Calculated properties

compound, symmetry, case, experiment, theory, static k value
Cd2Si3GeO10, P-1, -, -, PBEsol, 11.6
orthorhombic bismuth metasilicate, Cmc2_1, -, static permittivity = 30 (orthorhombic), PBEsol, 31.0
PbMg3SeTe3, Pmm2, -, -, PBEsol, 9.5
Ba2SrO3, Cmcm, 4.5 GPa, -, PBEsol, 18.1